According to HSE06+D3(BJ)//r²SCAN+rVV10, a 4-atom Mo cluster on bare β-Si3N4(0001) (lowest form found, unreacted with the surface) (remark: the same calculation in r2SCAN+rVV10 missed its lab check; an atom lies within the surface; the intact adatom is only metastable; the surface is metastable, as it has a lower form) has a binding energy per atom against isolated adatoms (positive if bound) of -0.15 eV.

According to r²SCAN+rVV10, a supported Sb_6 cluster on W(110) with a half-monolayer (2×1) adlayer of O in 3-fold hollows (putative global minimum, unreacted with the surface) (remark: this method missed its lab check; the flat form isn't level) has a binding energy per atom against isolated adatoms (positive if bound) of -0.27 eV, an energy to detach one atom as an isolated adatom of -0.11 eV, a binding energy per atom against free atoms (positive if bound) of 3.16 eV and an energy to split into adsorbed clusters of 3 and 3 atoms of -1.29 eV.

At the r²SCAN+rVV10 level, Sn 3-atom cluster supported on TiN(111) with a complete F layer occupying the next layer of N sites (putative global minimum, unreacted with the surface) (remark: this method missed its lab check; rests on an intact structure that is metastable against reacting with the surface; an idealized termination) shows a binding energy per atom against isolated adatoms (positive if bound) of 1.63 eV and an energy to detach one atom as an isolated adatom of 2.79 eV.

At the rev-vdW-DF2 level, Sn_5 cluster on 1L-WS2 (putative global minimum, unreacted with the surface) (remark: the same calculation in r2SCAN+rVV10 missed its lab check) shows a binding energy per atom against isolated adatoms (positive if bound) of 1.60 eV, an energy to detach one atom as an isolated adatom of 2.09 eV and an energy to split into adsorbed clusters of 3 and 2 atoms of 2.64 eV.

At the HSE06+D3(BJ)//r²SCAN+rVV10 level, 4-atom niobium nucleus on α-cristobalite SiO2(101) bearing 4.9 single (non-geminal) silanols per nm² (putative global minimum, unreacted with the surface) (remark: the same calculation in r2SCAN+rVV10 missed its lab check; may include a change of the surface itself; rests on an intact structure that is metastable against reacting with the surface; a lower structure may have been missed) shows a binding energy per atom against isolated adatoms (positive if bound) of 2.40 eV, a binding energy per atom against free atoms (positive if bound) of 3.46 eV and an energy to split into adsorbed clusters of 2 and 2 atoms of 3.65 eV.

At the DFT-PBEsol level, Ag6 cluster on Rh(111) (putative global minimum, unreacted with the surface) (remark: the same calculation in r2SCAN+rVV10 missed its lab check) shows a binding energy per atom against isolated adatoms (positive if bound) of 0.27 eV, an energy to detach one atom as an isolated adatom of 0.41 eV, an energy per atom relative to the bulk metal of 0.02 eV, a binding energy per atom against free atoms (positive if bound) of 3.06 eV, an energy to split into adsorbed clusters of 4 and 2 atoms of 0.62 eV and an energy to split into adsorbed clusters of 3 and 3 atoms of 0.58 eV.

At the DFT-PBEsol level, Au_4 cluster on the clean InP(110) surface (putative global minimum, unreacted with the surface) (remark: the same calculation in r2SCAN+rVV10 missed its lab check; rests on an intact structure that is metastable against reacting with the surface; the program warned about an electronic state; the flat form isn't level) shows a binding energy per atom against isolated adatoms (positive if bound) of 0.59 eV and an energy to detach one atom as an isolated adatom of 0.57 eV.

At the rev-vdW-DF2 level, a supported 6-atom Mn cluster on hydroxylated m-HfO2(-111) bearing 2.3 terminal and 2.3 bridging OH groups per square nanometre (putative global minimum, unreacted with the surface) (remark: the same calculation in r2SCAN+rVV10 missed its lab check; rests on an intact structure that is metastable against reacting with the surface; a cluster changed between flat and heaped in this method; the flat form isn't level) shows a binding energy per atom against isolated adatoms (positive if bound) of 1.09 eV, an energy to detach one atom as an isolated adatom of 1.69 eV, a binding energy per atom against free atoms (positive if bound) of 2.17 eV and an energy to split into adsorbed clusters of 3 and 3 atoms of 2.59 eV.

At the rev-vdW-DF2 level, a 3-atom Ru cluster on Si(100)-(2×1), with one Cl on each dimer atom (lowest form found, including any reaction with the surface) (remark: the same calculation in r2SCAN+rVV10 missed its lab check; an atom lies within the surface; may include a change of the surface itself; it reacts with the surface, and a lower structure may well be missing) shows a binding energy per atom against isolated adatoms (positive if bound) of 0.73 eV.

At the DFT-PBEsol level, a 4-atom Ru cluster on fluorinated α-Al2O3(0001), with 15.3 bridging F per nm² (lowest form found, unreacted with the surface) (remark: the same calculation in r2SCAN+rVV10 missed its lab check) shows a binding energy per atom against isolated adatoms (positive if bound) of 3.64 eV, an energy to detach one atom as an isolated adatom of 5.55 eV, an energy per atom relative to the bulk metal of 4.11 eV, a binding energy per atom against free atoms (positive if bound) of 3.66 eV and an energy to split into adsorbed clusters of 2 and 2 atoms of 5.60 eV.

At the rev-vdW-DF2 level, a 4-atom Au cluster on monolayer MoSe2 (lowest form found, unreacted with the surface) (remark: the same calculation in r2SCAN+rVV10 missed its lab check) shows a binding energy per atom against isolated adatoms (positive if bound) of 1.15 eV, an energy to detach one atom as an isolated adatom of 1.83 eV, an energy per atom relative to the bulk metal of 1.28 eV, a binding energy per atom against free atoms (positive if bound) of 2.09 eV and an energy to split into adsorbed clusters of 2 and 2 atoms of 1.11 eV.

At the r²SCAN+rVV10 level, a 3-atom Mg cluster on Ru(0001), with a full layer of H in fcc hollows (lowest form found, unreacted with the surface) (remark: this method missed its lab check) shows a binding energy per atom against isolated adatoms (positive if bound) of 0.24 eV, an energy to detach one atom as an isolated adatom of 0.54 eV, an energy per atom relative to the bulk metal of -0.06 eV and a binding energy per atom against free atoms (positive if bound) of 1.87 eV.

According to DFT-PBEsol, a 6-atom Ir cluster on the bare m-ZrO2(-111) surface (putative global minimum, unreacted with the surface) (remark: the same calculation in r2SCAN+rVV10 missed its lab check; rests on an intact structure that is metastable against reacting with the surface) has a binding energy per atom against isolated adatoms (positive if bound) of 2.11 eV, an energy to detach one atom as an isolated adatom of 2.48 eV, an energy to split into adsorbed clusters of 4 and 2 atoms of 2.86 eV and an energy to split into adsorbed clusters of 3 and 3 atoms of 2.76 eV.

According to DFT-PBEsol, a 5-atom Zn cluster on bare tetragonal W2N(001), of the β-Mo2N type (lowest form found, unreacted with the surface) (remark: the same calculation in r2SCAN+rVV10 missed its lab check; the surface is metastable, as it has a lower form) has a binding energy per atom against isolated adatoms (positive if bound) of 0.08 eV, an energy to detach one atom as an isolated adatom of 0.32 eV, an energy per atom relative to the bulk metal of -0.51 eV, a binding energy per atom against free atoms (positive if bound) of 2.09 eV and an energy to split into adsorbed clusters of 3 and 2 atoms of 1.22 eV.

At the DFT-PBEsol level, a 3-atom Ir cluster on bare monoclinic WO3(001) (lowest form found, unreacted with the surface) (remark: the same calculation in r2SCAN+rVV10 missed its lab check; an atom lies within the surface) shows a binding energy per atom against isolated adatoms (positive if bound) of 0.64 eV and an energy to detach one atom as an isolated adatom of 1.28 eV.

At the r²SCAN+rVV10 level, Ru_6 cluster on 1L-MoTe2 (putative global minimum, unreacted with the surface) (remark: this method missed its lab check; an atom lies within the surface; includes the cost of raising sunken adatoms to the surface; rests on an intact structure that is metastable against reacting with the surface; its magnetic state differs between methods) shows a binding energy per atom against isolated adatoms (positive if bound) of -0.10 eV and an energy to detach one atom as an isolated adatom of 0.70 eV.

At the DFT-PBEsol level, Al_2 cluster on the clean TiC(100) surface (putative global minimum, unreacted with the surface) (remark: the same calculation in r2SCAN+rVV10 missed its lab check) shows a binding energy per atom against isolated adatoms (positive if bound) of 0.23 eV, an energy to detach one atom as an isolated adatom of 0.46 eV, an energy per atom relative to the bulk metal of 0.67 eV and a binding energy per atom against free atoms (positive if bound) of 3.14 eV.

According to rev-vdW-DF2, a 6-atom Zn cluster on bare Ge(100), with buckled dimers (p(2×2)) (lowest form found, unreacted with the surface) (remark: the same calculation in r2SCAN+rVV10 missed its lab check) has a binding energy per atom against isolated adatoms (positive if bound) of 0.18 eV, an energy to detach one atom as an isolated adatom of 0.36 eV, an energy per atom relative to the bulk metal of 0.07 eV, a binding energy per atom against free atoms (positive if bound) of 1.04 eV, an energy to split into adsorbed clusters of 4 and 2 atoms of 0.66 eV and an energy to split into adsorbed clusters of 3 and 3 atoms of 0.42 eV.

According to r²SCAN+rVV10, Mg_3 cluster on the clean ZrN(100) surface (putative global minimum, unreacted with the surface) (remark: this method missed its lab check; the program warned about an electronic state) has a binding energy per atom against isolated adatoms (positive if bound) of 0.31 eV, an energy to detach one atom as an isolated adatom of 0.48 eV, an energy per atom relative to the bulk metal of 0.23 eV and a binding energy per atom against free atoms (positive if bound) of 1.59 eV.

At the HSE06+D3(BJ)//r²SCAN+rVV10 level, Re 2-mer on monolayer hexagonal BN (putative global minimum, unreacted with the surface) (remark: the same calculation in r2SCAN+rVV10 missed its lab check) shows a binding energy per atom against isolated adatoms (positive if bound) of 1.31 eV, an energy to detach one atom as an isolated adatom of 2.63 eV and a binding energy per atom against free atoms (positive if bound) of 1.66 eV.

At the RPBE level, a 2-atom Zn cluster on bare RuAl(110) (lowest form found, unreacted with the surface) (remark: the same calculation in r2SCAN+rVV10 missed its lab check) shows a binding energy per atom against isolated adatoms (positive if bound) of 0.09 eV, an energy to detach one atom as an isolated adatom of 0.17 eV, an energy per atom relative to the bulk metal of -0.52 eV and a binding energy per atom against free atoms (positive if bound) of 1.26 eV.

At the r²SCAN+rVV10 level, a 5-atom manganese nucleus on clean θ-TaN(0001) (Ta-terminated) (putative global minimum, unreacted with the surface) (remark: this method missed its lab check; a larger cell may hold a lower, longer shape; the program warned about an electronic state; the slab's magnetism may be an artefact) shows a binding energy per atom against isolated adatoms (positive if bound) of -0.01 eV, an energy to detach one atom as an isolated adatom of -0.14 eV, a binding energy per atom against free atoms (positive if bound) of 3.60 eV and an energy to split into adsorbed clusters of 3 and 2 atoms of 0.43 eV.

According to r²SCAN+rVV10, a 6-atom Sn cluster on bare CoSi2(111), ending in a Si-Co-Si trilayer (lowest form found, unreacted with the surface) (remark: this method missed its lab check; a larger cell may hold a lower, longer shape) has a binding energy per atom against isolated adatoms (positive if bound) of -0.52 eV, an energy to detach one atom as an isolated adatom of -0.64 eV, a binding energy per atom against free atoms (positive if bound) of 4.10 eV, an energy to split into adsorbed clusters of 4 and 2 atoms of 0.28 eV and an energy to split into adsorbed clusters of 3 and 3 atoms of 0.07 eV.

At the rev-vdW-DF2 level, Nb_4 cluster on the clean GaAs(110) surface (putative global minimum, unreacted with the surface) (remark: the same calculation in r2SCAN+rVV10 missed its lab check; a much lower form counts as reacted only by a slightly stretched bond; a larger cell may hold a lower, longer shape; rests on an intact structure that is metastable against reacting with the surface; a cluster reacted with the surface in this method; the flat form isn't level) shows a binding energy per atom against isolated adatoms (positive if bound) of 0.87 eV, an energy per atom relative to the bulk metal of 1.53 eV and an energy to split into adsorbed clusters of 2 and 2 atoms of 1.35 eV.